[r²SCAN+D3(BJ)] NbSnSe4 (space group C2/m): cell volume per atom = 25 Å^3/atom
[r²SCAN+SOC] Hf3Rh2Al3 (space group P-62m), In substituting for Al, 1 in 9: electronic DOS in a window of about ±0.4 eV centered on the Fermi energy = 0.448 states/eV per atom
[HSE06 hybrid DFT] Hf4Zr3C2N5 (space group P1), neutral antisite Hf on the Zr sublattice (site 2 of 3), 42-atom simulation cell, with respect to the elemental phases (remark: doubtful: it includes the strain energy of another functional's geometry): formation energy = 0.0 eV
[HISS] (010)-oriented SrTeO4 surface (space group P2/c), 6.0 Å thick layer: ionization potential (IP) = 7.3 eV
[PBEsol+DMFT] W2V2S7Se (space group Cm), neutral vanadium vacancy defect (site 1 of 2), 24-atom simulation cell (remark: doubtful: the cell, or its vacuum, may be too small for this result): max. long-lived d moment (PM state) = 0.312 Bohr magnetons
[rVV10] VSn3SSe7 (space group Pm): cell volume per atom = 26 Å^3/atom
[HSE03] CuZnBi intermetallic (space group Cmcm): electronic DOS in a window of about ±0.2 eV centered on the Fermi energy = 0.260 states/eV per atom
[SG4] Sr2Ni3 intermetallic (space group P-3m1), (11-20)-oriented surface, 8.1 Å thick layer: electron work function = 2.7 eV
[r²SCAN+D3(BJ)-ATM] AgSb3Te4 (space group I4/mmm): cell volume per atom = 29 Å^3/atom
[DFT (PBEsol)] Ti2Zn5Si (titanium zinc silicide) (space group Pbam), (100)-oriented surface, 8.2 Å thick layer: electronic DOS in a window of about ±0.2 eV centered on the Fermi energy = 0.664 states/eV per atom
[PET-OMat-S (machine-learned potential)] W3Ag (space group Immm) (remark: without LO-TO splitting): highest optical phonon frequency at Γ = 213 cm⁻¹
[HSE06 hybrid DFT] Nb4AsP3 (space group Pm), Pb substituting for As (site 2 of 2), 1 out of 4 (remark: doubtful: it includes the strain energy of another functional's geometry): substitution energy = 3.9 eV
[DFT (PBEsol)] In3Se4 (indium selenide) (space group P-43m), Al substituting for In, with 16.7% aluminum: mean dopant–neighbour distance over the 4 closest atoms = 2.409 angstrom, atomic volume change ΔΩ/Ω0 = -6.805 %
[HSE06 hybrid DFT] VCr2AlB4 (vanadium chromium aluminum boride) (space group Pmmm), neutral O in an interstitial position, 32-atom simulation cell, with respect to the elemental phases (remark: doubtful: it includes the strain energy of another functional's geometry): formation energy = -1.6 eV
[vdW-DF-C09] Y4As2PSb (space group Cmmm) (remark: doubtful: it includes the strain energy of another functional's geometry): energy of mixing ΔE_mix (reference states: Y4As3Sb and Y4P3Sb, both in space group Cmmm) = -8.400 meV/atom
[TM] CrSeI (space group P21/m), two-dimensional crystal, layer number N = 1: computed energy gap = 1.1 eV
[PET-OMat-S (machine-learned potential)] CoAl3 intermetallic (space group P-3m1), neutral Al vacancy defect (12-fold site), 36-atom cell, Al-rich growth conditions: formation energy = 0.6 eV
[r2SCAN meta-GGA] MnBi2S4 (manganese bismuth sulfide) (space group I41/amd): max. atomic spin moment ms = 4.348 Bohr magnetons
[BEEF-vdW] Ti2Mo3 intermetallic (space group R-3m), (11-20)-oriented surface, 8.8 Å thick layer: computed energy gap = 0.0 eV
[r²SCAN+rVV10] CuAuO2 (copper gold oxide) (space group P63/mmc), N substituting for O, 1 out of 16: electronic DOS in a window of about ±0.4 eV centered on the Fermi energy = 0.381 states/eV per atom, spin polarisation of the electronic states near the Fermi level = -3.04 %, total magnetization of the cell = 11.9 Bohr magnetons, max. atomic spin moment ms = 0.907 Bohr magnetons
[r2SCAN meta-GGA] ZrS2Br2, neutral antisite S on the Br sublattice in a sheet, 30-atom simulation cell (remark: doubtful): ionization potential (IP) = 6.4 eV
[r2SCAN meta-GGA] MnAl intermetallic (space group P4/mmm), Bi substituting for Mn, with 6.25% bismuth: electronic DOS in a window of about ±0.4 eV centered on the Fermi energy = 0.509 states/eV per atom, spin polarisation of the electronic states near the Fermi level = -31.37 %, total magnetization of the cell = 38.71 Bohr magnetons, max. atomic spin moment ms = 2.979 Bohr magnetons
[r2SCAN meta-GGA] Ag2PbMnCl6 (silver lead manganese chloride) (space group R-3): computed energy gap = 3.1 eV
[r2SCAN meta-GGA] Sc5In3N8 (space group Amm2), neutral Sc vacancy (site 3 of 3), 32-atom cell: average nearest-neighbor outward relaxation at the defect site = 0.155 angstrom, largest atomic shift in the host crystal = 0.163 angstrom